## B-type lanthanum oxide (C2/m)
GGA-PBE results
energy relative to the Ia3̄ phase: 29.67 meV atom⁻¹

## YSc2InN4 (I-4m2), +1.2% biaxial strain in the (110) plane
GGA-PBE results
strain energy per atom: 4.085 meV atom⁻¹
average in-plane stress (tensile positive): 4.381 GPa

## orthorhombic BaTiO₃ (barium titanate) (Amm2), (001) plane strained biaxially by +1.2%
HSEsol results
calculated energy gap: 3.53 eV
measured: unstrained BaTiO3 (P4mm): band gap = 3.4 eV

## alpha-quartz silica
rigid-ion Morse (force field) results
energy relative to the C2221 phase: -63.17 meV atom⁻¹

## rhombohedral MgPbSe₂ (R3m)
GGA-PBEsol results
mean atomic volume: 31.6 Å^3/atom

## tetragonal YNi₂P₂ (I4/mmm)
GGA-PBEsol results
remark: without LO-TO splitting
highest-frequency Γ mode without LO–TO splitting: 406 cm^-1

## ScPb2NbO6 (Pmm2), +1% uniaxial strain along [010]
r²SCAN results
mean atomic volume: 14.0 Å^3/atom

## monoclinic Pt₄GeSi (C2/m)
MACE-MPA-0 (machine-learned potential) results
remark: doubtful
lowest optical phonon frequency at Γ (imaginary shown as negative): 74.77 cm^-1

## tetragonal ScTaO₄ (scandium tantalate) (P4̄m2)
GGA-PBEsol results
mean atomic volume: 10.4 Å^3/atom

## tetragonal Al₂Cu (I4/mmm)
EAM (force field) results
remark: without LO-TO splitting
highest-frequency Γ mode without LO–TO splitting: 323 cm^-1

## In5GaSe6, sheet, -1.5% biaxial strain in its plane
r²SCAN results
remark: doubtful
electron affinity: 4.11 eV

## SnS2 (I-42d)
PBE+D3(BJ) results
mean atomic volume: 26.4 Å^3/atom

## MnNi2Ge (Fm-3m), on the lattice of MnNi2Sb
GGA-PBEsol results
magnetic moment per atom: 1.02 Bohr magnetons per atom

## cubic Si₇Ge (P4̄3m), (001) plane strained biaxially by -2.4%
HSE06@PBE results
calculated smallest valence-to-conduction band gap at the same k-point: 0.741 eV

## trigonal CuCo₂MnGe₂ (P3̄m1)
GGA-PBEsol results
lattice parameter along the a axis: 4.020 Å
length of lattice vector c: 5.130 Å
mass density: 8.824 g/cm³
average nearest-neighbor distance ⟨dNN⟩: 2.405 Å
shortest Co–neighbor distance in the first coordination shell: 2.324 Å
longest Co–X distance (X = first-shell neighbor): 2.679 Å

## InTe (indium monotelluride), free-standing 2D crystal, lattice parameters set to InSe values
GGA-PBEsol results
remark: without LO-TO splitting
highest-frequency Γ mode without LO–TO splitting: 229 cm^-1